DFT results

zinc rhodium fluoride ZnRhF6 in R-3, #148, (0001) in-plane biaxial strain of +0.8% by PBEsol → min. optical phonon freq. at Γ (imag. as negative) 123.4 1/cm